Calculated properties

r²SCAN+rVV10 run on calcium yttrium sulfide (Ca₂Y₂S₅) [Cmc2₁] finished: calculated least direct gap = 1.77 eV
GW (G0W0@HSE06) run on barium platinum fluoride (Ba₃Pt₃F₁₆) [P1̄] finished: calculated band gap = 5.71 eV
DFT-PBE run on RuOCl₂ [Cmmm] finished: density = 3.39 g/cm³, energy above competing phases = -66 meV/atom, cohesive energy = 3.97 eV/atom, states at Fermi level = 0.26 per eV per atom
DFT (r2SCAN) run on titanium vanadium carbide (Ti₃VC₄) [Pm3̄m] finished: magnetic moment = 0.00 μB per atom
DFT (r2SCAN) run on lead tin sulfide (PbSnS₂) [P2₁/m] finished: volume = 26.3 Å³ per atom
DFT (r2SCAN) run on antiperovskite Mn3PtN [Pm-3m] finished: bulk modulus = 140 GPa
DFT-PBEsol run on C15 CaNi2 [Fd-3m], compare: unasked finished: volume in PBEsol = 14.70 Å³ per atom, formation energy in PBEsol = -0.179 eV per atom, largest moment on an atom in PBEsol = 0.00 μB
r²SCAN+rVV10 run on Ga₁₉CsGe₁₇Te₁₈ [R3m] finished: magnetic moment = 0.00 μB per atom